Compound, Space group, System, Theory, Electron work function [eV], expt.
(001)-oriented rock-salt zirconium mononitride surface, "Fm-3m, #225", 13.8 Å thick, PBE, 2.36, ZrN (Fm-3m): work function 3.9 eV